Calculated properties

| formula | symmetry | method | remark | formation energy per atom [eV/atom] |
|---|---|---|---|---|
| YNi3ZnAl | P2/m, monoclinic | MACE-MPA-0 (machine-learned potential) | - | -0.50 |
| HfTiZr6Pd4 | I4mm, tetragonal | r²SCAN+SOC | - | -0.49 |
| Ta4Rh3 | P6/mmm, hexagonal | r2SCAN | - | -0.41 |
| Ta3VW4 | Cmmm, orthorhombic | HSE06 | doubtful: it includes the strain energy of another functional's geometry | -0.05 |
| Sc2GaAlN4 | P4mm, tetragonal | MACE-MPA-0 (machine-learned potential) | - | -1.22 |
| Ba2CaSeO6 | Fm-3m, cubic | r²SCAN+rVV10 | - | -2.47 |
| TaNbN2 | Amm2 | r²SCAN+rVV10 | - | -1.32 |
| LiAgO2 | C2/m | RPA@r²SCAN | - | -0.82 |
| ZrMo3B4 | Pmm2, orthorhombic | PET-OMat-S (machine-learned potential) | - | -0.58 |
| CuAlF6 | R-3 | SevenNet-0 (machine-learned potential) | - | -2.37 |
| MgAl5 | P-6m2, hexagonal | MACE-MPA-0 (machine-learned potential) | - | 0.04 |
| CsVBr6 | C2/m | rev-vdW-DF2 | - | -1.23 |
| TiWIrAl3 | Amm2, orthorhombic | HSE06 | - | -0.52 |
| Hf2MoAg | Fm-3m | LDA | - | -0.09 |
| AlCo6P4 | P-6m2, hexagonal | r2SCAN | - | -0.46 |
| Zr2Ru | P-3m1, trigonal | r²SCAN-L | - | -0.30 |
| AgAl4 | R-3m, rhombohedral | SevenNet-l3i5 (machine-learned potential) | - | -0.02 |
| ordered Sn0.25Ge0.75S2 | C2, monoclinic | r2SCAN | - | -0.43 |
| Mg7In | Fm-3m, cubic | HSE06 | - | -0.04 |
| BaSr3Ca2O6 | C2/m, monoclinic | r²SCAN+D3(BJ) | - | -3.04 |
| Au3Zn2Al | Cmmm, orthorhombic | HSE06 | - | -0.29 |
| LaCuSe2 | Pmma | r2SCAN | - | -1.40 |
| TiCu2Al3 | P4/mmm, tetragonal | PBEsol | - | -0.29 |
| ZrSi5N8 | R-3m, rhombohedral | MS1 | - | -0.82 |
| Nb3MoCN2 | Imm2, orthorhombic | r2SCAN | - | -0.82 |
| AgAuCd2Ga2Te6 | P1, triclinic | WC | doubtful: it includes the strain energy of another functional's geometry | -0.24 |
| AlGaAsSb | Cc, monoclinic | r2SCAN | - | -0.38 |
| VSi | P213, cubic | OFR2 | doubtful: it includes the strain energy of another functional's geometry | -0.43 |
| YAgNiGe2 | I-4m2, tetragonal | r2SCAN | - | -0.47 |
| Zr2SnSSe5 | P3m1, trigonal | LDA | - | -1.12 |
| Ba2CrSbO6 | Fm-3m, cubic | r2SCAN | - | -2.52 |
| HfSnSSe3 | P3m1, trigonal | PET-OMat-S+D3(BJ) (machine-learned potential) | - | -0.89 |